Simulation summary

r2SCAN run on Cr8MoV2 [No. 12] finished: volume scaling exponent of the magnetic moment = 2.26, bulk modulus = 119 GPa
r2SCAN run on Sn3ZnLa12 [No. 123] finished: volume scaling exponent of the magnetic moment = 11.6, bulk modulus = 40.4 GPa
r2SCAN run on Pd4Yb3Ge4 [No. 71] finished: volume scaling exponent of the magnetic moment = -1.09
r2SCAN run on Ti3Zn [I4/mmm] finished: volume scaling exponent of the magnetic moment = 5.56, bulk modulus = 104 GPa
r2SCAN+U run on Ni2Mn3Sb(PO4)6 [P1] finished: volume scaling exponent of the magnetic moment = 0.14, bulk modulus = 132 GPa
r2SCAN run on Ga5Co6Ge [No. 65] finished: volume scaling exponent of the magnetic moment = 1.88, bulk modulus = 186 GPa
r2SCAN run on Pd3CeAs2 [No. 12] finished: volume scaling exponent of the magnetic moment = 0.64, bulk modulus = 123 GPa
r2SCAN run on InFeY4 [No. 15] finished: volume scaling exponent of the magnetic moment = 0.56, bulk modulus = 45.3 GPa
r2SCAN run on FeCu3S4 [No. 215] finished: volume scaling exponent of the magnetic moment = 0.12, bulk modulus = 43.2 GPa
r2SCAN run on AuPt2Fe [No. 123] finished: volume scaling exponent of the magnetic moment = 0.34, bulk modulus = 200 GPa
r2SCAN run on Y3La5 [No. 47] finished: volume scaling exponent of the magnetic moment = 2.94, bulk modulus = 27.1 GPa
r2SCAN run on Ga3AuTi12 [No. 47] finished: volume scaling exponent of the magnetic moment = 6.74, bulk modulus = 122 GPa
r2SCAN run on Heusler MnCo2Ge finished: volume scaling exponent of the magnetic moment = 0.33, bulk modulus = 211 GPa
r2SCAN run on MnPd4Ag3 [I4/mmm] finished: volume scaling exponent of the magnetic moment = 0.06, bulk modulus = 137 GPa
r2SCAN run on V2Si [No. 62] finished: volume scaling exponent of the magnetic moment = 12.3, bulk modulus = 140 GPa
r2SCAN run on Ir9Fe2Cr [No. 123] finished: volume scaling exponent of the magnetic moment = 1.55, bulk modulus = 304 GPa